DFT results

N_O in amorphous In-Zn oxide (In:Zn = 1:2), at an O site originally bonded to Zn at 2.02 Å, Zn at 2.04 Å, In at 2.09 Å, In at 2.16 Å
functional: HISS
remark: a learned potential made the glass; not checked against measurements, and a related check on crystals missed; a single hole may be bound too weakly; one site in one model
(0/+1) CTL below the CBM: 0.90 eV
(−1/0) CTL below the CBM: 0.76 eV
(0/+1) CTL above the VBM: 2.04 eV
(−1/0) CTL above the VBM: 2.17 eV

N_O defect in a-In-Ga-Zn-O with a cation ratio of In:Ga:Zn = 1:1:2, at an O site originally bonded to Zn at 1.98 Å, In at 2.11 Å, Zn at 2.13 Å, In at 2.21 Å
functional: DFT (r2SCAN)
remark: a learned potential made the glass; not checked against measurements, and a related check on crystals missed; the RPA puts such levels lower in energy; one site in one model
(−1/+1) CTL below the CBM: 0.68 eV

an O vacancy in amorphous InGaZnO4 of low density (4.75 g/cm³), 168-atom sample no. 1
functional: HISS
remark: a learned potential made the glass; not checked against measurements
trap depth below E_C of the (+2/0) level, with the energetically preferred site taken for each charge: 0.61 eV

oxygen vacancy in amorphous In–Ga–O (In:Ga = 3:1), mean over 7 sites with 3 In + 1 Ga around the O site
functional: hybrid DFT (HSE06)
remark: a learned potential made the glass; not checked against measurements; the RPA puts such levels lower in energy; leaves out sites that trap nothing; some of its traps are shallow in r2SCAN, and may ionise in a larger cell
(0/+2) CTL below the CBM: -0.59 eV
E_C − ε(+2/0) after any downhill hop in each charge state: -0.90 eV
+2/0 charge transition level below the conduction-band edge, without any site change between charge states: -0.25 eV